Calculated properties

According to r2SCAN meta-GGA, Cd3HgSeS3 in Pm has an electron effective mass of 0.10 electron masses.

According to SevenNet-l3i5 (machine-learned potential), rhombohedral NbTaLi$_{2}$O$_{6}$ in R3 has a volume of 11 Å³ per atom.

At the GGA-PBE level, tetragonal NbAg$_{2}$KS$_{4}$ in I$\bar{4}$2m shows a volume of 26 Å³ per atom.

At the DFT-LDA level, an atomically thin sheet of α-silver(II) fluoride in Pbca (2 monolayers) shows a cleavage energy of 0.7 J/m².

At the MACE-MPA-0+D3(BJ) (machine-learned potential) level, Hf4ZrSe10 in C2/m (remark: without LO-TO splitting) shows a highest zone-center phonon of 216 cm⁻¹.

According to PBE+D3(BJ), an atomically thin sheet of monoclinic WNbSe$_{4}$ in C2/m (number of layers: 1) has a cleavage energy of 0.6 J/m².

At the PET-OMat-S (machine-learned potential) level, rhombohedral Ni$_{3}$CoFe$_{2}$O$_{8}$ in R$\bar{3}$m shows a bulk modulus of 166 GPa.

At the r²SCAN+D3(BJ) level, tetragonal TiZrSr$_{2}$O$_{6}$ (100) in I4/m (5.6 Å thin film) (remark: doubtful: it includes the strain energy of another functional's geometry) shows a surface energy of 1.3 J/m².